DFT results

compound & space group & functional & ρλ along the worst axis [×10⁻¹⁶ Ω m²] \\
\hline
LaZn4Si3 & P4/mmm & r²SCAN & 47.7 \\
Nb2Ni5Te6 & P-1 & r²SCAN & 310 \\
AcBa2CeSe4 & P2/m & r²SCAN+rVV10 & 28.4 \\
Ba2InPd6Sn & C2/m & r²SCAN & 37.9 \\